Computed values

| Compound | Space group | Case | Theory | Remark | Result | lab value |
|---|---|---|---|---|---|---|
| Ru3CuAl4 | Pmmm | - | PBEsol | - | electronic density of states near the Fermi level (within about 0.2 eV) 0.257 states/eV per atom | - |
| Hf8Cr | I4/mmm | - | mBEEF | - | electronic density of states near the Fermi level (within about 0.2 eV) 1.436 states/eV per atom | - |
| HfTiLiCuSn4 | Pmm2 | - | r2SCAN | - | electronic density of states near the Fermi level (within about 0.2 eV) 0.520 states/eV per atom | - |
| Ru7RhNi2 | P3m1 | - | optB86b-vdW | - | electronic density of states near the Fermi level (within about 0.2 eV) 1.026 states/eV per atom | - |
| Ir2Rh3Pt2 | C2/m | - | PBEsol | - | electronic density of states near the Fermi level (within about 0.2 eV) 1.321 states/eV per atom | - |
| VSi4C5 | R3m | - | r2SCAN | - | electronic density of states near the Fermi level (within about 0.2 eV) 0.118 states/eV per atom; spin polarisation near the Fermi level 78.66 %; largest local magnetic moment (spin contribution) 0.932 μ_B | - |
| TiMoAs2 | Pmc21 | - | WC | - | electronic density of states near the Fermi level (within about 0.2 eV) 0.433 states/eV per atom | - |
| Rh3AgCu2Al2 | Pmmm | +1.6% axial strain in the [010] direction | r2SCAN | - | electronic density of states near the Fermi level (within about 0.2 eV) 0.359 states/eV per atom; energy relative to the unstrained structure 2.450 meV per atom; uniaxial stress σ (positive in tension) 3.635 GPa | - |
| YPd2Sn2 | I4/mmm | - | v2-sregTM | - | electronic density of states near the Fermi level (within about 0.2 eV) 0.519 states/eV per atom | - |
| Ta2WS2Se4 | P3m1 | - | rev-vdW-DF2 | - | electronic density of states near the Fermi level (within about 0.2 eV) 0.551 states/eV per atom | - |
| rock salt YSe | Fm-3m | +1.6% axial strain in the [001] direction | r2SCAN | - | electronic density of states near the Fermi level (within about 0.2 eV) 0.497 states/eV per atom; mean Fermi speed 8.376 10⁵ m/s; energy relative to the unstrained structure 3.463 meV per atom; uniaxial stress σ (positive in tension) 2.856 GPa | - |
| Mo5Al2C2N | R-3m | pressure: 5 GPa | PBEsol | - | electronic density of states near the Fermi level (within about 0.2 eV) 0.748 states/eV per atom | - |
| Si2CSn | Pmm2 | pressure: 4.5 GPa | SCAN | doubtful: the average over energy may be far from the value at the Fermi level itself, and can even change the other way | electronic density of states near the Fermi level (within about 0.2 eV) 0.383 states/eV per atom | - |
| LuInSn2 | P4/nmm | [110]–[001] shear strain: +3% | HSEsol | - | electronic density of states near the Fermi level (within about 0.2 eV) 0.366 states/eV per atom; energy relative to the unstrained structure 2.032 meV per atom; shearing stress (τ) 0.923 GPa | - |
| Mn3Ir | I4/mmm | +1.2% biaxial strain in the (001) plane | PBEsol | - | electronic density of states near the Fermi level (within about 0.2 eV) 1.387 states/eV per atom; spin polarisation near the Fermi level 7.44 %; largest local magnetic moment (spin contribution) 0.587 μ_B; energy relative to the unstrained structure 4.400 meV per atom; average of the two in-plane principal stresses (tension taken as positive) 5.461 GPa | unstrained Mn3Ir (L12 (AuCu3 type), Pm-3m): ordered moment = 2.6 μB (for Mn) |
| TiPdNi4 | F-43m | +2.4% uniaxial strain along [001], other dimensions held | PBEsol | - | electronic density of states near the Fermi level (within about 0.2 eV) 1.094 states/eV per atom; energy relative to the unstrained structure 6.567 meV per atom; uniaxial stress σ (positive in tension) 7.545 GPa | - |
| TaSe2 | R-3m | biaxially strained by +1.6% in the (0001) plane, cell otherwise fixed | rev-vdW-DF2 | - | electronic density of states near the Fermi level (within about 0.2 eV) 0.586 states/eV per atom; mean Fermi speed 4.603 10⁵ m/s; energy relative to the unstrained structure 4.690 meV per atom; average of the two in-plane principal stresses (tension taken as positive) 2.204 GPa | - |
| Nb3CrAl2B2 | P3m1 | - | HSE06 | - | electronic density of states near the Fermi level (within about 0.2 eV) 0.359 states/eV per atom | - |
| A15 Nb3Ge | - | - | PBEsol | - | electronic density of states near the Fermi level (within about 0.2 eV) 1.403 states/eV per atom | - |
| Zn4BiSe2Cl | I4/mmm | - | PBEsol | - | electronic density of states near the Fermi level (within about 0.2 eV) 0.345 states/eV per atom | - |
| TiCuNiGa | F-43m | - | r2SCAN | - | electronic density of states near the Fermi level (within about 0.2 eV) 0.431 states/eV per atom; mean Fermi speed 3.410 10⁵ m/s; G_VRH 57.36 GPa; Young's modulus (Voigt–Reuss–Hill average) 154.5 GPa; elastic constant C11 197.8 GPa; elastic constant C12 152.8 GPa | - |
| VMnIrNi | Pmmm | - | PBEsol | doubtful | electronic density of states near the Fermi level (within about 0.2 eV) 0.792 states/eV per atom; mean Fermi speed 3.249 10⁵ m/s; spin polarisation near the Fermi level 3.77 %; largest local magnetic moment (spin contribution) 1.882 μ_B; E_MAE (easy axis > 0) -0.337 meV per atom; MAE per unit volume (positive for easy-axis anisotropy) -4.493 MJ/m³ | - |
| Ba4Mg3Cu | P4/mmm | - | AM05 | - | electronic density of states near the Fermi level (within about 0.2 eV) 1.003 states/eV per atom | - |
| W | Im-3m | -1.5% uniaxial strain along [110] | r2SCAN | - | electronic density of states near the Fermi level (within about 0.2 eV) 0.392 states/eV per atom; mean Fermi speed 8.461 10⁵ m/s; energy relative to the unstrained structure 5.383 meV per atom; uniaxial stress σ (positive in tension) -6.869 GPa | - |
| Ti2Ru7 | Fmmm | +0.5% axial strain in the [001] direction | optB88-vdW | - | electronic density of states near the Fermi level (within about 0.2 eV) 1.280 states/eV per atom | - |
| Hf6SnBi2 | P-62m | +3% uniaxial deformation along [0001], cell otherwise fixed | HSE06 | - | electronic density of states near the Fermi level (within about 0.2 eV) 0.299 states/eV per atom | - |
| FeIr2Co | Pmmn | - | vdW-DF-cx | - | electronic density of states near the Fermi level (within about 0.2 eV) 1.294 states/eV per atom; spin polarisation near the Fermi level 26.65 %; largest local magnetic moment (spin contribution) 1.919 μ_B | - |
| Pt3Au | Pm-3m | - | r2SCAN | - | electronic density of states near the Fermi level (within about 0.2 eV) 0.964 states/eV per atom; mean Fermi speed 4.306 10⁵ m/s | - |
| Zr2MoGe2 | P4/mbm | - | r2SCAN | - | electronic density of states near the Fermi level (within about 0.2 eV) 0.307 states/eV per atom | - |
| Zr3AlN | Cmcm | +2% axial strain in the [010] direction | r2SCAN-L | - | electronic density of states near the Fermi level (within about 0.2 eV) 0.589 states/eV per atom | - |
| WC-type ZrSe | - | - | HSE12s | - | electronic density of states near the Fermi level (within about 0.2 eV) 0.074 states/eV per atom | - |
| Pt2CuZn | Pmmm | - | r2SCAN | - | electronic density of states near the Fermi level (within about 0.2 eV) 0.328 states/eV per atom; mean Fermi speed 7.754 10⁵ m/s; G_VRH 62.62 GPa; Young's modulus (Voigt–Reuss–Hill average) 170.2 GPa; energy relative to the I4/mmm phase 7.68 meV per atom; ν_H 0.359 | - |